Computed values

r²SCAN gives InGaZnO4 (R3m) with W on 4% of the Zn sites (4.9×10²⁰ cm⁻³) (crystal with Ga and Zn in separate layers, periodic array of neutral dopants, at the undoped r2SCAN lattice, site symmetry 3m) (remark: not checked against measurements) an average W nearest-neighbor distance of 2.002 Å, a d$_{min}$(W–NN) of 1.934 Å, a maximum W–ligand bond length of 2.190 Å, a distance of W from the ideal lattice position of 0.13 Å, a net magnetic moment per dopant of 2.02 Bohr magnetons and an average distance from the original host atom to its nearest neighbors before substitution of 1.987 Å.